DFT (r2SCAN) gives In5NP2As2 (R3m) (-1.6% biaxial strain in the (0001) plane) a relative change in the (0001) interplanar spacing of 0.955 %.
DFT (r2SCAN) predicts that TaN (P$\bar{6}$2m) (under biaxial strain of +1.6% in the (0001) plane) has a relative change in the (0001) interplanar spacing of -0.686 %.
DFT (r2SCAN) predicts that CsSbCl$_{6}$ (R$\bar{3}$) (under biaxial strain of -2.4% in the (0001) plane) has a relative change in the (0001) interplanar spacing of 0.928 %.
DFT (r2SCAN) gives Ni2Ga2Sn (P-3m1) (-1.5% biaxial strain in the (0001) plane) a relative change in the (0001) interplanar spacing of 1.045 %.
r²SCAN+D3(BJ) gives Ti$_{3}$S$_{2}$Se$_{4}$ (P3m1) (under biaxial strain of -0.5% in the (0001) plane) a relative change in the (0001) interplanar spacing of 0.291 %.
DFT (r2SCAN) predicts that PdRuF$_{6}$ (R$\bar{3}$) (under biaxial strain of -0.5% in the (0001) plane) has a relative change in the (0001) interplanar spacing of 0.458 %.
DFT (r2SCAN) gives Cd$_{2}$Sc$_{3}$InO$_{8}$ (R$\bar{3}$m) (under biaxial strain of -3.6% in the (0001) plane) a relative change in the (0001) interplanar spacing of 2.971 %.
r²SCAN+rVV10 gives InSbGeTe$_{4}$ (R3m) (under biaxial strain of -1% in the (0001) plane) a relative change in the (0001) interplanar spacing of 1.069 %.
DFT (r2SCAN) gives BeCd$_{2}$Te$_{3}$ (P3m1) (under biaxial strain of +1.2% in the (0001) plane) a relative change in the (0001) interplanar spacing of -0.790 %.
DFT (PBEsol) gives ScInN2 (R-3m) (+1.5% biaxial strain in the (0001) plane) a relative change in the (0001) interplanar spacing of -0.796 %.
rVV10 predicts that ZrNb2ReS8 (P3m1, No. 156) (biaxial ε∥ = +1.6%, (0001) plane) has a relative change in the (0001) interplanar spacing of -0.561 %.
r²SCAN+D3(BJ) gives InGaSSe (P3m1) (under biaxial strain of -1.5% in the (0001) plane) a relative change in the (0001) interplanar spacing of 1.389 %.
r²SCAN+D3(BJ) predicts that Te$_{2}$Se (R3m) (under biaxial strain of -2.4% in the (0001) plane) has a relative change in the (0001) interplanar spacing of 1.843 %.
hybrid DFT (HSE06) predicts that SrCa$_{2}$F$_{6}$ (P$\bar{3}$1m) (under biaxial strain of -0.8% in the (0001) plane) has a relative change in the (0001) interplanar spacing of 1.401 %.
DFT (r2SCAN) gives MgSn$_{4}$Se$_{5}$ (R$\bar{3}$m) (under biaxial strain of -0.5% in the (0001) plane) a relative change in the (0001) interplanar spacing of 0.498 %.
DFT (r2SCAN) gives In$_{4}$NAs$_{3}$ (R3m) (under biaxial strain of -2.4% in the (0001) plane) a relative change in the (0001) interplanar spacing of 1.551 %.